First-principles data

crystal & case & method & remark & result \\
\hline
interstitial hydrogen in amorphous indium gallium zinc oxide (In:Ga:Zn = 10:1:1) & 177-atom sample no. 6, Fermi level at the conduction band minimum, against ½H2 & DD-PBE0 & a learned potential made the glass; not checked against measurements; includes a lasting rearrangement of the glass & formation energy at the energetically preferred site for a hydroxyl beside a pair of trapped electrons, net charge -1 0.98 eV \\
H interstitial in amorphous In-Zn-O (In:Zn = 1:3) & 153-atom sample no. 6, Fermi level at the conduction band minimum, against ½H2 & HSE06 (relaxed in HSE06) & a learned potential made the glass; not checked against measurements & E_f at the most stable site (q = +1) -1.46 eV; most-stable-site formation energy (charge -1, only hydridic H counted at -1) 1.00 eV \\